Calculated properties

Compound & Symmetry & System & Functional & Electron work function [eV] \\
\hline
SnInCu$_2$Pd$_2$ & I4mm, tetragonal & (100) slab, d$_{slab}$ = 3.8 Å & r²SCAN & 4.51 \\
SnZnRhRu & F$\bar{4}$3m, cubic & (110) slab, d$_{slab}$ = 6.5 Å & SOGGA & 4.66 \\
Ta2NbMo2S10 & Cm & sheet, 1 layer & r2SCAN+D3(BJ) & 6.04 \\
Ti2Pd2Sn & R-3m & (0001) surface, 9.5 Å film & GGA-PBEsol & 3.78 \\